| compound | space group | functional | magnetization M [Bohr magnetons per atom] |
|---|---|---|---|
| PtPoO4 | Cmmm | r²SCAN+rVV10 | 0.00 |